First-principles data

formula; system; method; remark; result
rearranged form of bare β-Si3N4(0001), after replacing 5.3 N per nm² by 3 F each; reaction N(surface) + 3/2 F2(g) → 3 F(surface) + 1/2 N2(g), 1.50 nm² cell; rev-vdW-DF2//r²SCAN+rVV10; "not checked against measurements; a rebuilt layer, which a real surface needn't reach; its edge-sharing tetrahedra may be unusually reactive"; mean energy of reaction for building up this coverage from zero -12.53 eV
clean Al(110) surface after uptake of 13.3 N atoms/nm²; reaction N(g) → N(surface), surface unit cell of 0.90 nm²; r²SCAN+rVV10; "this method missed its lab check; a rebuilt layer, which a real surface needn't reach"; mean energy of reaction for building up this coverage from zero -7.14 eV
clean Ir(111) surface after uptake of 15.7 Br atoms/nm²; reaction HBr(g) → Br(surface) + 1/2 H2(g), surface unit cell of 0.76 nm²; RPBE//r²SCAN+rVV10; "r2SCAN+rVV10 missed its lab check; a rebuilt layer, which a real surface needn't reach"; mean energy of reaction for building up this coverage from zero 0.04 eV
clean Mo(110) surface after uptake of 3.6 Br atoms/nm²; reaction HBr(g) → Br(surface) + 1/2 H2(g), surface unit cell of 0.84 nm²; rev-vdW-DF2//r²SCAN+rVV10; r2SCAN+rVV10 missed its lab check; mean energy of reaction for building up this coverage from zero -2.40 eV
4H-SiC(0001), with one OH on each top Si atom, after replacing 12.2 OH per nm² by F; reaction OH(surface) + 1/2 F2(g) → F(surface) + 1/2 O2(g) + 1/2 H2(g), 0.98 nm² cell; r²SCAN+rVV10; "this method missed its lab check on metals; a rebuilt layer, which a real surface needn't reach; on the hexagonally stacked one of this polytype's two terraces; the starting surface has a lower form"; mean energy of reaction for building up this coverage from zero -0.57 eV
HF-covered GaN(10-10) (3.0 HF/nm², initially bare); reaction HF(g) → HF(surface, split or whole), surface unit cell of 0.99 nm²; HSE06//r²SCAN+rVV10; not checked against measurements; "mean energy of reaction for building up this coverage from zero -2.70 eV; average reaction energy from 2.0 per nm² to this coverage -2.42 eV"
clean Cu(110) surface after uptake of 2.8 O atoms/nm²; reaction 1/2 O2(g) → O(surface), surface unit cell of 0.72 nm²; RPBE//r²SCAN+rVV10; "r2SCAN+rVV10 missed its lab check; a rebuilt layer, which a real surface needn't reach"; "mean energy of reaction for building up this coverage from zero -1.41 eV; average reaction energy from 1.4 per nm² to this coverage -1.67 eV"
initially bare Si0.5Ge0.5(100), with buckled dimers (p(2×2)), after adsorbing 4.9 Br per nm²; reaction 1/2 Br2(g) → Br(surface), surface unit cell of 1.23 nm²; RPA@PBEsol//r²SCAN+rVV10; "r2SCAN+rVV10 missed its lab check on metals; one random arrangement of the alloy"; mean energy of reaction for building up this coverage from zero -2.08 eV
clean Ru(10-10) surface after uptake of 1.1 O atoms/nm²; reaction H2O(g) → O(surface) + H2(g), surface unit cell of 0.92 nm²; rev-vdW-DF2//r²SCAN+rVV10; "r2SCAN+rVV10 missed its lab check; its electronic state is in doubt; r2SCAN+rVV10's magnetism here may be an artefact"; mean energy of reaction for building up this coverage from zero -0.43 eV
a-HfO2 surface after ligand exchange of 6.7 OH/nm² by F, starting from 6.7 OH/nm²; reaction OH(surface) + HF(g) → F(surface) + H2O(g), surface unit cell of 1.20 nm²; r²SCAN+rVV10; "not checked against measurements; a rebuilt layer, which a real surface needn't reach; one patch of a glass that a learned potential made"; "mean energy of reaction for building up this coverage from zero -0.39 eV; average reaction energy from 5.0 per nm² to this coverage -0.15 eV"
Cl-exchanged α-cristobalite SiO2(101) (initially 4.9 single silanols per nm², 4.9 OH per nm² replaced by Cl); reaction OH(surface) + 1/2 Cl2(g) → Cl(surface) + 1/2 O2(g) + 1/2 H2(g), surface unit cell of 1.63 nm²; RPBE//r²SCAN+rVV10; not checked against measurements; mean energy of reaction for building up this coverage from zero 1.61 eV
initially clean Ge(100)-p(2×2) with buckled dimers after adsorption of 6.3 HF molecules per nm²; reaction HF(g) → HF(surface, split or whole), surface unit cell of 1.28 nm²; RPBE//r²SCAN+rVV10; "r2SCAN+rVV10 missed its lab check on metals; a rebuilt layer, which a real surface needn't reach"; "mean energy of reaction for building up this coverage from zero -0.64 eV; average reaction energy from 4.7 per nm² to this coverage -0.43 eV"
O-adsorbed TiN(100) (θ = 8.4 O/nm², initially adsorbate-free surface); reaction O(g) → O(surface), surface unit cell of 0.71 nm²; RPBE//r²SCAN+rVV10; "not checked against measurements; a rebuilt layer, which a real surface needn't reach; the slab may be too thin"; mean energy of reaction for building up this coverage from zero -5.80 eV
(0001) surface of AlN, three quarters of its topmost aluminum atoms capped by NH2 and the remainder by NH3, after exchanging 6.0 NH2 per square nanometer for bromine; reaction NH2(surface) + 1/2 Br2(g) → Br(surface) + 1/2 N2(g) + H2(g), surface unit cell of 1.00 nm²; RPBE//r²SCAN+rVV10; "not checked against measurements; a rebuilt layer, which a real surface needn't reach; the polar slab has an unscreened field"; mean energy of reaction for building up this coverage from zero -0.30 eV
bare 2×1-reconstructed diamond(100), dimers symmetric, following oxygen adsorption to 4.0 × 10¹⁴ cm⁻²; reaction O(g) → O(surface), surface unit cell of 1.01 nm²; r²SCAN+rVV10; "this method missed its lab check on metals; a rebuilt layer, which a real surface needn't reach; its electronic state is in doubt; r2SCAN+rVV10's magnetism here may be an artefact"; mean energy of reaction for building up this coverage from zero -5.74 eV
Cl-adsorbed InP(110) (θ = 4.1 Cl/nm², initially adsorbate-free surface); reaction Cl(g) → Cl(surface), surface unit cell of 1.47 nm²; r²SCAN+rVV10; "this method missed its lab check on metals; a rebuilt layer, which a real surface needn't reach"; mean energy of reaction for building up this coverage from zero -3.34 eV